monoclinic LaIrO4 [P21/c], (001) surface, 7.4 Å film
functional: BLYP
remark: doubtful: it includes the strain energy of another functional's geometry
surface energy: 0.82 J/m2

Ti2Rh4Ni2B [I4/mmm], (101) surface, 17.7 Å film
functional: DFT-HSE06
remark: doubtful: it includes the strain energy of another functional's geometry
surface energy: 2.40 J/m2